Computed values

| compound | case | theory | remark | log10 of the site-normalized net reaction rate in s⁻¹ at 150 °C, with competing channels neglected | log10 of the site-normalized net reaction rate in s⁻¹ at 250 °C, with competing channels neglected | log10 of the site-normalized net reaction rate in s⁻¹ at 350 °C, with competing channels neglected | log10 of the site-normalized net reaction rate in s⁻¹ at 450 °C, with competing channels neglected |
|---|---|---|---|---|---|---|---|
| model of the native oxide film on cobalt, wurtzite CoO(0001) with bridging OH at a surface density of 5.7 nm⁻² | reaction O-H* + HfCp(NMe2)3 → O-Hf(C5H5)(NMe2)2* + HNMe2 (HfCp(NMe2)3 = (cyclopentadienyl)tris(dimethylamido)hafnium), 1.40 nm² slab cell, gas phase at 10 Pa | transition-state theory on rev-vdW-DF2//r2SCAN+rVV10 | this method missed its lab check on sticking probabilities; an upper limit; includes a rearrangement of the surface; no saddle was found; this method nearly closes the oxide's gap | 4.1 | 4.1 | 4.0 | 4.0 |